Simulation summary

compound; symmetry; system; functional; remark; result
Na2Ga(SO4)F3; Pbcn; element: Na; r²SCAN; -; "binding energy Eb of the least strongly bound sodium atom 5.81 eV; Na extraction potential at the weakest-binding occupied site 5.81 V; negative of the relaxation volume of the lowest-energy Na vacancy 1.9 Å3; change in net cell magnetisation due to a single neutral Na vacancy 1 μB"
beta-Ba2O4Ti; -; -; G0W0 from r²SCAN (with r²SCAN's spin-orbit coupling added); -; "calculated direct QP gap (G₀W₀+SOC) 6.52 eV; calculated ΔEg (direct minus fundamental, SOC-corrected G0W0) 0.11 eV"
(112)-oriented GeNi2Se surface; Pmma; -; r²SCAN+rVV10; -; work function 4.8 eV
Fe3Ni2Te4; C2/m; -; r²SCAN; -; K0 59 GPa
HfSe3Sr; Pnma; -; HSE06+D3; -; average volume per atom 24 Å3/atom
Ca2S4Si; P21; -; HSE06; -; calculated band gap Eg 4.0 eV
Ni3GeSi5; Cmce; -; r²SCAN; -; "theoretical density 5.43 g/cm³; ΔE vs. competing phases 56 meV atom⁻¹; atomization energy per atom 4.86 eV per atom; Fermi-level density of states 0.28 per eV per atom"
Cs7SbTe2; P21/m; -; r²SCAN+rVV10; -; average volume per atom 54 Å3/atom
AsCuIn2Se2; I-4m2; -; r²SCAN+rVV10; -; minimum swap energy ΔE_swap over pairs of unlike atoms 0.40 eV
GeSi2O6; C2; -; HSE06; -; "calculated Eg (direct) 6.99 eV; calculated Eg^SOC 6.79 eV; theoretical density 3.11 g/cm³; ΔE vs. competing phases 18 meV atom⁻¹"
AgCrO4; Cmcm; -; r²SCAN+U; -; net spin moment 0.0 Bohr magnetons per atom
NaCu3Hf2O6; C2/m; (13-1) surface; r²SCAN; -; surface energy σ 0.9 J m-2
W3B4; P-4m2; -; r²SCAN; -; net spin moment 0.0 Bohr magnetons per atom
GeHf3O8; P-43m; -; HSE06; -; calculated band gap Eg 6.1 eV
GeSiB5; C2; -; r²SCAN; -; net spin moment 0.0 Bohr magnetons per atom
AgLi2NdOSTe; Pmmn; -; r²SCAN+rVV10; 4f moments left out; net spin moment 0.0 Bohr magnetons per atom
In6IrO12; R-3; -; r²SCAN; -; formation enthalpy -1.6 eV per atom
(110)-oriented Co24Mn5 surface; I-43m; -; r²SCAN; -; surface energy σ 2.3 J m-2
Mo3STiW10; P4/nmm; -; r²SCAN; -; "theoretical density 15.29 g/cm³; ΔE vs. competing phases 31 meV atom⁻¹; atomization energy per atom 7.14 eV per atom; Fermi-level density of states 0.40 per eV per atom"
HfTa3; Fm-3m; -; r²SCAN+rVV10; -; calculated band gap Eg 0.0 eV
Mg4SnAs4; Cmcm; -; r²SCAN+rVV10; -; average volume per atom 25 Å3/atom
Ru2VY; P4/mmm; -; r²SCAN; -; K0 169 GPa
Mg6Zn5Ga2Sb2O18F2; I-4; -; r²SCAN; -; average volume per atom 11 Å3/atom
LaNNiYb; Cmcm; -; r²SCAN; -; formation enthalpy -0.9 eV per atom